Calculated properties

one H atom captured in an O vacancy in a-InGaZnO_x (In:Ga:Zn = 3:1:2), charge state +1, H–Zn bonds 1.85 and 1.88 Å, H–In bond 2.04 Å, shortest H–O distance 2.93 Å | r2SCAN meta-GGA (remark: a learned potential made the glass; this method's wavenumbers just missed their lab check) | highest harmonic wavenumber of H: 1083 cm-1 | Bader charge of H: -0.48 e
interstitial H in amorphous Ga-Zn oxide (Ga:Zn = 2:1), charge -1, with H bonded to Zn at 1.63 Å, Ga at 1.79 Å, and 2.42 Å from the nearest O | r2SCAN meta-GGA (remark: a learned potential made the glass; this method's wavenumbers just missed their lab check) | highest harmonic wavenumber of H: 1554 cm-1 | Bader charge of H: -0.44 e
single H trapped at an O vacancy in amorphous In–Ga–O with an In:Ga cation ratio of 2:1, defect charge +1, H bridging two In at 1.94 and 1.94 Å, H to nearest O 2.52 Å | r2SCAN meta-GGA (remark: a learned potential made the glass; this method's wavenumbers just missed their lab check) | highest harmonic wavenumber of H: 1301 cm-1 | Bader charge of H: -0.49 e
single H trapped at an O vacancy in amorphous In–Ga–O with an In:Ga cation ratio of 1:1, charge: -1, H–In bond: 1.81 Å, nearest O to H: 2.48 Å | r2SCAN meta-GGA (remark: a learned potential made the glass; this method's wavenumbers just missed their lab check) | highest harmonic wavenumber of H: 1510 cm-1 | Bader charge of H: -0.49 e
an O vacancy holding one H in amorphous In-Ga-Zn oxide (In:Ga:Zn = 3:1:1), charge +1, with H bonded to Ga at 1.66 Å, In at 1.99 Å, and 2.56 Å from the nearest O | r2SCAN meta-GGA (remark: a learned potential made the glass; this method's wavenumbers just missed their lab check) | highest harmonic wavenumber of H: 1491 cm-1 | Bader charge of H: -0.44 e
one H trapped in an O vacancy in amorphous InGaZnO₄, defect charge -1, H bridging two In at 1.83 and 2.15 Å, H to nearest O 2.47 Å | r2SCAN meta-GGA (remark: a learned potential made the glass; this method's wavenumbers just missed their lab check) | highest harmonic wavenumber of H: 1430 cm-1 | Bader charge of H: -0.49 e
one H atom captured in an O vacancy in a-InGaZnO_x (In:Ga:Zn = 1:2:1), charge: +1, H–Ga bond: 1.54 Å, nearest O to H: 2.57 Å | r2SCAN meta-GGA (remark: a learned potential made the glass; this method's wavenumbers just missed their lab check) | highest harmonic wavenumber of H: 1957 cm-1 | Bader charge of H: -0.39 e
H_i in a-In-Zn-O (In:Zn = 1:5), charge: -1, H–Zn bonds: 1.71 Å, 1.74 Å, 1.75 Å, H to nearest O: 2.47 Å | r2SCAN meta-GGA (remark: a learned potential made the glass; this method's wavenumbers just missed their lab check) | highest harmonic wavenumber of H: 1600 cm-1 | Bader charge of H: -0.46 e